Hf1 S6 Ti1 Zr1 (Cm) (+2.4% uniaxial strain along [010]) was studied in rVV10, where its strain energy equals 4.783 meV per atom and its uniaxial stress (tension positive) equals 2.875 GPa.
Within r2SCAN+rVV10, rhombohedral boron nitride (+1.5% uniaxial strain along [11-20]) is found to have a strain energy of 5.213 meV per atom and a uniaxial stress (tension positive) of 12.89 GPa.
Al1 Ga3 Rh4 Y2 (Amm2) was studied in r²SCAN, where its lowest Γ-point phonon frequency excluding acoustic modes (imaginary reported as negative) equals 68.08 cm⁻¹.
Within GGA-PBEsol, V2Ru (P-3m1) is found to have an elastic stiffness c33 of 386.2 GPa, an elastic stiffness c44 of 139.2 GPa, a polycrystalline Poisson's ratio ν (Hill average) of 0.305, a longitudinal wave speed cL in a polycrystal of 6.893 km/s, a transverse elastic wave velocity in the polycrystal of 3.654 km/s and a θD from the mean sound velocity of 517.6 K.
Within HSE, Cu6 Sc1 Y1 (P4/mmm) is found to have a K0 of 89 GPa.
Within SevenNet-0 (machine-learned potential), MoW5Co2 (P-4m2) is found to have a mean atomic volume of 14.9 Å³ per atom.
Within WC, As1 H1 In1 Rb1 (P3m1) is found to have a mean atomic volume of 25.6 Å³ per atom.
Within HSE, In1 Rh2 Zn1 (Fm-3m) (remark: without LO-TO splitting) is found to have a highest Γ-point phonon frequency of 206 cm⁻¹.